Formula, Symmetry, Functional, Result
CsHBr₂, "I4/mcm, tetragonal", r²SCAN+rVV10 shifted to the HSE06 gap, n_o(589 nm) 1.78; refractive index along the c axis at 589 nm 1.64
RuFe₂Ge, "Pmmm, orthorhombic", r2SCAN meta-GGA, "abs. cross section per particle volume (small sphere in water, 400–700 nm) 12 μm²/μm³; abs. cross section per particle volume (small sphere in water, 700–1350 nm) 3.8 μm²/μm³"
Ta₂In₃Cu₃S₈, "C2, monoclinic", HSE06 hybrid DFT, "calculated smallest direct band-gap energy E_g,dir 2.81 eV; calculated band gap including spin-orbit coupling 2.66 eV; calculated minimum vertical band gap in the presence of SOC 2.78 eV"
NbAlBa₄O₈, "P2₁/c, monoclinic", r2SCAN meta-GGA, K 80.9 GPa
PbAgF₄, "I4/mcm, tetragonal", r2SCAN meta-GGA, paramagnetic Curie–Weiss temperature -21 K
Ni₅Nb, "Cmmm, orthorhombic", r2SCAN meta-GGA, second-order elastic constant C44 121 GPa; second-order elastic constant C55 123 GPa; second-order elastic constant C66 122 GPa
La2HgO2S2, P42/nmc, r²SCAN shifted to the HSE06 gap, static refractive index n(0) 2.43; ε_∞ 5.89; 589 nm refractive index 2.59; static electronic birefringence 0.017; 589 nm birefringence 0.035; photon energy at which the direct absorption coefficient reaches 1 μm⁻¹ 2.68 eV
Zr3TiAl8, R3m, r2SCAN meta-GGA, average partial charge on zirconium by Bader partitioning 0.94 e; average partial charge on titanium by Bader partitioning 0.89 e; average partial charge on aluminum by Bader partitioning -0.46 e
SrCs₂Br₃Cl, "Immm, orthorhombic", r²SCAN+rVV10, average partial charge on cesium by Bader partitioning 0.87 e; average partial charge on strontium by Bader partitioning 1.57 e; average partial charge on bromine by Bader partitioning -0.82 e; average partial charge on chlorine by Bader partitioning -0.84 e
RbTl2InBr4, P2/m, r²SCAN+rVV10, VB1–VB2 splitting 1.33 eV
In₃Zr₇, "C2/m, monoclinic", r2SCAN meta-GGA, bulk modulus B 98 GPa
Al₆AuGd₂Si₄, "R-3m, rhombohedral", r2SCAN meta-GGA, average Bader volume per Gd atom 18.6 Å3; average Bader volume per Au atom 38.6 Å3; average Bader volume per Al atom 8.0 Å3; average Bader volume per Si atom 33.4 Å3
Cd₃Nd₂Ba₄Se₁₀, "Cmc2₁, orthorhombic", r²SCAN+rVV10, centre of gravity of the occupied Se 4p states with respect to the top of the valence band -1.64 eV
RhLaBa₂O₆, "Fm-3m, cubic", r2SCAN meta-GGA, reflectivity at 450 nm 12 %; reflectivity at 550 nm 8 %; reflectivity at 633 nm 31 %; reflectivity at 650 nm 30 %
RhNiLa₄, "P2₁/m, monoclinic", r2SCAN meta-GGA, reflectivity at 450 nm 52 %; reflectivity at 550 nm 56 %; reflectivity at 633 nm 58 %; reflectivity at 650 nm 59 %
RhRu₃Y₂, "R-3m, rhombohedral", r2SCAN meta-GGA, closest Ru–Ru contact distance 2.60 Å; shortest Ru–Rh bond length 2.71 Å; shortest Y–Rh bond length 3.06 Å